Compound, Symmetry, Case, Theory, out-of-plane displacement of outer gold atoms (positive away from the slab centre) [Å]
AuScO2, R-3m, "(01-15) surface, ending in half a plane of Au over O", DFT (r2SCAN), -0.80